An ultrathin sheet of tetragonal PbSnO2 (space group P4mm, no. 99) (3L) was studied in DFT (LDA) (remark: doubtful), where its ionization potential equals 5.64 eV.

Experimentally, CsCl (Pm-3m) has an ionisation energy of 7.71 eV (photoelectric threshold). The (110) surface of rock-salt CsCl (space group Fm-3m) (4.9 Å film) was studied in PBEsol+D3(BJ), where its ionization potential equals 5.56 eV.

Within DFT (LDA), the trigonal In2AlNP2 (11-20) surface (space group P3m1, no. 156) (7.7 Å slab) is found to have an ionization potential of 5.56 eV.

A (110) film of AlAs (about 10 Å thick) was studied in DFT-PBE, where its ionization potential equals 5.33 eV.

In experiments on SiO2 (amorphous), the ionisation energy is 9.4 eV. the rutile-type SiO2 (001) surface (4.0 Å slab) was studied in DFT-PBEsol, where its ionization potential equals 6.94 eV.

Within DFT-PBE, the rhombohedral In5P3As2 (11-20) surface (space group R3m, no. 160) (4.3 Å slab) is found to have an ionization potential of 5.27 eV.

In the lab, TiO2 (anatase, I41/amd) shows an ionisation energy of 7.3 eV (valence band maximum relative to vacuum). Within WC, the (110) surface of anatase TiO2 (space group I41/amd) (6.7 Å film) is found to have an ionization potential of 6.55 eV.

Within DFT-PBEsol, the trigonal InGaSb2 (11-20) surface (space group P3m1, no. 156) (4.4 Å slab) is found to have an ionization potential of 5.09 eV.

Within HSE06@PBE, the tetragonal Tl2ZnGeSe4 (100) surface (space group I-42m, no. 121) (4.0 Å slab) is found to have an ionization potential of 5.95 eV.

Within r2SCAN+rVV10, an ultrathin sheet of monoclinic In2SeS (space group Cm, no. 8) (2L) (remark: doubtful) is found to have an ionization potential of 6.07 eV.

The (001) surface of β-RuP4 (space group P-1) (18.8 Å film) was studied in HSE06@PBE, where its ionization potential equals 5.50 eV.

Within DFT (LDA), the tetragonal AgGaS2 (110) surface (4.0 Å slab) is found to have an ionization potential of 6.41 eV.

Within DFT (LDA), an ultrathin sheet of monoclinic TiPtSe2Te2 (space group Cm, no. 8) (2L) (remark: doubtful) is found to have an ionization potential of 5.00 eV.

A neutral Te vacancy in a sheet of Al4TeSeS2 (32-atom cell) was studied in HSE06@PBE (remark: doubtful), where its ionization potential equals 5.71 eV.

the orthorhombic Sr2Si (010) surface (space group Pnma, no. 62) (10.3 Å slab) was studied in HSEsol, where its ionization potential equals 2.75 eV.

the 1T-PtTe2 (10-10) surface (3.5 Å slab) was studied in DFT-PBEsol, where its ionization potential equals 4.68 eV.